Computed values

Q: What does r2SCAN give for Ta at the Σ3 (111)[1-10] symmetric tilt grain boundary in fcc Rh (most stable site, one solute atom per 0.75 nm²)?
A: The shortest Ta-Rh distance from the solute is 2.68 Å, the atoms-in-molecules (AIM) charge of the Ta solute atom is 1.62 e and the volume of the Voronoi polyhedron around the Ta solute is 13.7 Å3.